La₆WO₁₂ in R3̄ / r2SCAN meta-GGA / formation energy -3.50 eV per atom [expt.: La6WO12 (phase not stated): formation enthalpy = -6412 kJ/mol]
ZrFe₃ in P4̄m2 / r2SCAN meta-GGA / shear modulus G 85 GPa / E 213 GPa
Mn3Ga2O8 in C2/m / r2SCAN+U / shear modulus G 72 GPa / E 190 GPa
Fe2CoB2 in P4/mbm / r2SCAN meta-GGA / maximum on-site magnetic moment 2.35 Bohr magnetons / volume magnetization μ0M 1.68 T / absolute value of the spin polarization at EF 45 % / energy by which FM order is favored over the best competing order 116 meV per magnetic atom
BaSr3Ti4O12 in P4/mmm / r2SCAN meta-GGA / D_calc 5.36 g/cm3 / energy relative to competing phases 4 meV atom⁻¹ / E_coh per atom 6.45 eV per atom
Bi₂MgTiO₆(022̄1) surface in R3 / r2SCAN+rVV10 (remark: perhaps lowered by a distortion) / γ_surf 1.14 J/m²
Cu2CdGeTe2Se2 in Fmm2, (113) surface / r2SCAN meta-GGA / γ_surf 0.38 J/m²
KCOF3 in P21/c / DD-RSH-CAM / calculated excess of the smallest direct bandgap over the fundamental bandgap at the DD-RSH-CAM level 0.00 eV
Hg7CdZn8S16 in P1 / r2SCANh / magnetization M 0.00 μB per atom
Sm₂Ru₅Ga₉(112) surface in I4/mmm / r2SCAN meta-GGA / γ_surf 1.54 J/m²
K2(N3)Br in R-3m / HSE06 hybrid DFT / formation energy -0.66 eV per atom
MnRuAs₂ in Pmn2₁ / r2SCAN meta-GGA / V/N 15.7 Å³ per atom
hexagonal Laves phase HoOs₂ / r2SCAN meta-GGA (remark: 4f moments left out) / magnetization M 0.00 μB per atom [expt.: saturation moment per atom = 2 μB]
Sr₂AuSb in Fm3̄m / r2SCAN meta-GGA / D_calc 6.69 g/cm3 / E_coh per atom 3.46 eV per atom
In₂BiAs in I4̄2d / r2SCAN+rVV10 / V/N 32.6 Å³ per atom
Ca₃Bi₂Te₆ in R3̄m / r2SCAN+rVV10 / D_calc 5.88 g/cm3 / energy relative to competing phases 15 meV atom⁻¹ / E_coh per atom 3.59 eV per atom
Y₁₁Mg₉Co₄(100) surface in Cmmm / r2SCAN meta-GGA / γ_surf 0.99 J/m²
Ni₇PtSi₈ in P1̄ / r2SCAN meta-GGA / bulk modulus 182 GPa
CaGeI₄ in C2/m / HSE06+D3 / formation energy -1.07 eV per atom
Ag₂MgGeO₄(213) surface in I4̄ / r2SCAN meta-GGA (remark: may be polar) / γ_surf 1.05 J/m²
Ba₃Y₂O₆ in I4/mmm / HSE06 hybrid DFT / calculated Eg (direct) 3.99 eV / calculated band gap with SOC 3.99 eV
Ba₆YO₇ in R3̄ / r2SCAN+rVV10 / calculated energy band gap 0.00 eV
NiAuSb2 in P-3m1 / r2SCAN meta-GGA / shear modulus G 28 GPa / E 77 GPa
BiPtSe in P2₁3 / r2SCAN meta-GGA / formation energy -0.39 eV per atom